1. isolated slab with 8 metal-atom layers built from bulk ferroelectric Pca21 HfO2 in the (101) orientation, polar axis c, with 3 × (O added as a peroxide) on each face per 36 Å² cell: r²SCAN+rVV10 (remark: not checked against measurements; the bare film is only metastable) ionisation potential shift relative to the clean slab (measured from the bulk valence band maximum, averaged over the two faces) 1.51 eV
2. a free-standing (011) film of 8 cation layers cut from polar orthorhombic (Pca21) Hf0.5Zr0.5O2, polar axis c, Hf and Zr in alternate planes, at +1.5% biaxial strain, with 1 × (OH⁻ added on the positive face and H⁺ added on the negative face) per 39 Å² cell: one-shot HSE06 on r²SCAN+rVV10 orbitals and geometries (remark: not checked against measurements; the bare film is only metastable; sensitive to the arrangement of H) ionisation potential shift relative to the clean slab (measured from the bulk valence band maximum, averaged over the two faces) 0.22 eV